Compound & Symmetry & Functional & Result \\
\hline
InLaSc & P4/nmm & DFT-r2SCAN & real relative permittivity (n² − k²) at 633 nm -2.4; imaginary dielectric function ε$_2$(633 nm) 19 \\
BrCs$_4$FH$_2$ & Imma & r²SCAN+rVV10 & energy separation between the two highest valence bands 0.00 eV \\